* TaPtSi2 in Pmn21, (100) surface, 7.0 Å film: GGA-PBE (remark: doubtful: it includes the strain energy of another functional's geometry) surface formation energy 1.68 J/m^2